- Bi2Te3 in R-3m, (0001) surface: band alignment in G0W0 (on r²SCAN's bands) ionisation energy by G0W0 5.66 eV, electron affinity by G0W0 4.77 eV [experiment: Bi2Te3 (R-3m): ionisation energy = 5.3 eV (photoemission threshold), electron affinity = 5.2 eV]
- MgIn2O4 in P4122, (001) surface, against: water: band alignment in G0W0 (on r²SCAN's bands) (remark: about 0.4 eV more on a face of like energy) ionisation energy by G0W0 7.68 eV, electron affinity by G0W0 4.04 eV, margin for making oxygen at pH 7 by G0W0 2.43 eV
- Cs2SiAs2(001) in Ibam, atoms: as cut: band alignment in G0W0 (on r²SCAN's bands) ionisation energy by G0W0 4.60 eV, electron affinity by G0W0 2.34 eV
- LiTaF6 in R-3, (01-12) surface: band alignment in G0W0 (on r²SCAN's bands) ionisation energy by G0W0 13.35 eV, electron affinity by G0W0 at the most stable face 2.21 eV